Simulation summary

## amorphous multicomponent oxide with In, Ga and Zn cations in a mole ratio of 4:1:1, In atom (bonded to 5 O at 2.06 to 2.33 Å), quenched structure 7, no defects
HSE06 on r²SCAN geometries results
remark: such values missed their lab check, which had only other elements; a learned potential made the glass
indium-115 quadrupolar coupling C_Q: -209 MHz